Calculated properties

zb-MnAs by optB88-vdW => formation energy 0.2 eV per atom [experiment: MnAs (kaneite, P63/mmc): formation enthalpy = -57.3 kJ/mol (single crystal, 298.15 K)]
Cd<sub>2</sub>In<sub>2</sub>O<sub>5</sub> (P6<sub>3</sub>/mmc) by DFT-PBE => formation energy -1.3 eV per atom
Ba2CuFe2O5 (Immm) by PBE+U => formation energy -2.0 eV per atom
Be<sub>2</sub>GaN<sub>2</sub>Cl (P-6m2) by PET-OMAD-S+D3(BJ) (machine-learned potential) => formation energy -0.6 eV per atom